We ran r2SCAN+D3(BJ) on trigonal TiS₂O₆ (space group P3̄m1) and found that its formation energy is -1.92 eV atom⁻¹.
When Hg4SSe2Te (space group P4mm) is calculated with WC, the theoretical energy gap is 0.00 eV.